Crystal	Symmetry	Method	Remark	net magnetic moment μ [μ_B/atom]	measured
HfPtTe4	Pmn21, #31	r2SCAN+D4	-	0.0	-
Be8CrSi7As12P4	P1, #1	DFT-r2SCAN	-	0.0	-
YAu3N20O56	P-1, #2	HSE06+D3	-	0.0	-
Mo5Ta4Hf	P4/mmm, #123	DFT-r2SCAN	-	0.0	-
Ti8CO4	P-4m2, #115	r2SCAN+rVV10	-	0.0	-
Au4Th3Si4	Immm, #71	DFT-r2SCAN	-	0.0	-
Mo2MnSe4	C2/m, #12	r2SCAN+rVV10	-	0.0	-
Ag3Pt2	R-3m, #166	r2SCAN+rVV10	-	0.0	-
YAu2Al3	C2/m	DFT-r2SCAN	-	0.0	-
KCu4P3O12	P-1, #2	DFT-r2SCAN	-	0.0	-
SrRbBO3	P63/mmc, #194	DFT-r2SCAN	-	0.0	-
CaCuF4	I4/mcm	DFT-HSE06	the magnetic order is undecided	0.0	-
Hg3CaSe4	P-43m, #215	r2SCAN+rVV10	-	0.0	-
In5Cu2Sc	Cmcm, #63	DFT-r2SCAN	-	0.0	-
Zn3AlAsS3	R3m	DFT-r2SCAN	-	0.0	-
MnTiO3	R3c	r2SCAN+U+rVV10	-	0.0	-
ZnRu2Sc3	P4/mmm, #123	DFT-r2SCAN	-	0.0	-
wurtz-stannite CdCu2SiS4	-	DFT-HSE06	-	0.0	-
Fe14AlGe	Cmmm	DFT-r2SCAN	-	2.2	-
Ta3W13	Pm-3m	DFT-r2SCAN	-	0.0	-
MnZnF6	R-3, #148	DFT-r2SCAN	-	0.4	saturation moment per atom = 0.359 μB (LiSbF6 type, 4.2 K, magnetization vs 1/H)
HgLi2SiO4	Pmn21, #31	DFT-r2SCAN	-	0.0	-
Fe4Ta4Si7	I4/mmm, #139	DFT-r2SCAN	-	0.0	-
ZnPb15Te16	Im-3m, #229	HSEsol	-	0.0	-
ZnNa2Br4	Pnma, #62	r2SCAN+rVV10	-	0.0	-
Ir2MgO6	P42/mnm, #136	DFT-r2SCAN	-	0.0	-
Lu2Ba2O5	Ima2, #46	r2SCAN+rVV10	-	0.0	-
YPdSn	Pnma	r2SCAN+rVV10	-	0.0	-
Zn2Sn2SbP3	C2	r2SCANh	-	0.0	-
TiHf7O16	P1, #1	DFT-r2SCAN	-	0.0	-
Nb2YO6	C2/m, #12	DFT-r2SCAN	-	0.0	-
TlSc31O64	Cm, #8	DFT-r2SCAN	-	0.0	-